Computed values

## Ti4Pd4Au3 (101) [I4/mmm], film thickness 9.9 Å
LDA results
remark: doubtful: it includes the strain energy of another functional's geometry
specific surface energy: 2.61 J m-2